First-principles data

Ti2SiMoC4 [P3m1]
functional: GGA-PBEsol
E_f: 0.03 eV per atom